Calculated properties

PtCoNi₆ in P6̄m2, hexagonal | DFT-PBEsol | E_mix (ref. Ni₃Pt and Ni₃Co, both P63/mmc) 14.4 meV atom⁻¹ | Poisson's ratio νH in the Hill approximation 0.337 | polycrystalline P-wave velocity 5.562 km s⁻¹ | transverse sound velocity vt of the polycrystalline aggregate 2.755 km s⁻¹ | Debye temperature from elastic constants 412.7 K
FeMn₂C₆N₆ in P3̄1m, trigonal | DFT-PBEsol | largest single-site spin moment (m_max) 4.173 μ_B
platinum sesquisulfide in C2/m, monoclinic, substitutional Se impurity at the S site (Se_S) (site 3 of 3), 1-in-18 replacement | optB88-vdW | electronic DOS in a window of about ±0.4 eV centered on the Fermi energy 0.246 states/eV per atom
Al₃Ni₂Ce in P6/mmm, hexagonal | hybrid DFT (HSE06) | electronic DOS in a window of about ±0.4 eV centered on the Fermi energy 0.537 states/eV per atom
NiCoIr₂, (100) thin film, approximately 7 Å thick, with Ru on the outermost Co sites | DFT-PBEsol | electronic DOS in a window of about ±0.2 eV centered on the Fermi energy 1.609 states/eV per atom | spin polarization P close to the Fermi level -13.86 % | largest single-site spin moment (m_max) 1.067 μ_B
MoTa₄S₃Se₇ in Cm, monoclinic, substitutional Sb impurity at the S site (Sb_S) (site 1 of 3), 1-in-9 replacement | MS1 | electronic DOS in a window of about ±0.4 eV centered on the Fermi energy 0.525 states/eV per atom
CuYO₃ in Pnma, orthorhombic | hybrid DFT (HSE06) | cell length a 6.310 Å | unit-cell edge length b 6.882 Å | c lattice constant 5.216 Å | D_calc 5.878 g/cm^3 | average nearest-neighbor distance 1.918 Å | closest atom–atom distance 1.811 Å
KAs in P2₁2₁2₁, orthorhombic, (001)-oriented surface, d_slab = 17.3 Å | hybrid DFT (HSE06) | surface energy γ 0.19 J/m2
AlPt₂MgCa in I4̄m2, tetragonal, (100)-oriented surface, d_slab = 10.2 Å | rev-vdW-DF2 (remark: doubtful) | electronic DOS in a window of about ±0.2 eV centered on the Fermi energy 0.400 states/eV per atom
Al₅FeMn₄ in P4/mmm, tetragonal, (110)-oriented surface, d_slab = 7.9 Å | DFT-PBEsol | surface energy γ 2.23 J/m2
Mg2AgGeTe4 in I-42m, neutral Mg interstitial, 32-atom cell | DFT-PBEsol | electronic DOS in a window of about ±0.4 eV centered on the Fermi energy 0.177 states/eV per atom
PtFe₂ in I4₁/amd, tetragonal | DFT-PBEsol | cell length a 3.687 Å | c lattice constant 22.58 Å | D_calc 13.28 g/cm^3 | average nearest-neighbor distance 2.598 Å | closest atom–atom distance 2.593 Å
Be₄NaAs₃ in R3̄m, rhombohedral, neutral As vacancy defect (Vac_As) (4-fold site), 32-atom cell, chemical potentials of the pure elements | BEEF-vdW | formation energy 2.96 eV
Ta3NbW4 in Pmmm, neutral Ta vacancy (site 2 of 2), 32-atom cell, from the pure elements | DFT (r2SCAN) | formation energy 5.16 eV
Pt₂Nb₂S₇Br in Cm, monoclinic, closely spaced dopants | TPSS (remark: doubtful: the average over energy may be far from the value at the Fermi level itself, and can even change the other way) | electronic DOS in a window of about ±0.4 eV centered on the Fermi energy 0.386 states/eV per atom
zinc-blende beryllium oxide, substitutional S impurity at the O site (S_O), 1-in-27 replacement | DFT (r2SCAN) | cell length a 3.842 Å | average nearest-neighbor distance at the 4-coordinate dopant site 1.908 Å | ΔV/V (per-atom volumes) 3.675 %
HgB₂SnO₆ in R3̄, rhombohedral, neutral O vacancy defect (Vac_O), 40-atom cell, chemical potentials of the pure elements | DFT (LDA) (remark: doubtful: it includes the strain energy of another functional's geometry) | formation energy 5.19 eV
Zn₄Cd₂S₃Te₃ in P3m1, trigonal, substitutional Ag impurity at the Cd site (Ag_Cd) (next to 3 S and 1 Te), 1-in-8 replacement | hybrid DFT (HSE06) (remark: doubtful) | calculated largest Eg near the Fermi energy 1.059 eV | net spin magnetic moment per cell 0.000 μ_B | largest single-site spin moment (m_max) 0.000 μ_B
Al₅GaMn₄ in C2/m, monoclinic, (100)-oriented surface, d_slab = 11.8 Å | MACE-MPA-0 (machine-learned potential) | surface energy γ 1.71 J/m2
Ni₂Zr₂GeSb in I4̄2d, tetragonal, (110)-oriented surface, d_slab = 6.3 Å | r2SCAN+rVV10 | electronic DOS in a window of about ±0.2 eV centered on the Fermi energy 0.368 states/eV per atom
SnPd₂Se₃ in P3̄, trigonal, neutral Ne at an interstitial site (Neᵢ), periodic cell with 36 atoms | DFT-PBEsol | electronic DOS in a window of about ±0.4 eV centered on the Fermi energy 0.469 states/eV per atom
GaIn₂Ag₃Au₃Y₃ in Imm2, orthorhombic | rev-vdW-DF2 (remark: doubtful: it includes the strain energy of another functional's geometry) | E_mix (ref. YAuAgIn and YAuAgGa, both F4̄3m) 1.271 meV atom⁻¹
SbAlO3 in R3m | hybrid DFT (HSE06) | Voigt–Reuss–Hill shear modulus 50.90 GPa | Young's modulus E in the Hill approximation 132.7 GPa | C11 276.9 GPa | C12 97.39 GPa | C13 15.73 GPa | C33 223.6 GPa
orthorhombic BeSiN2 in Pna21, (100) surface, 7.5 Å film | hybrid DFT (HSE06) | calculated minimum direct band gap 3.894 eV